Computed values

| Crystal | Space group | Case | Method | Remark | E_ads per N atom (vs. ½ N₂, negative = exothermic, ZPE excluded) [eV] |
|---|---|---|---|---|---|
| RuAl | Pm-3m | free-standing 0.75 nm thick (100) film, 5 atomic layers, both faces Al-terminated, with 5.6 N atoms/nm² adsorbed in an ordered layer on the top face | RPBE on rescaled r2SCAN geometries | not checked against measurements | 0.50 |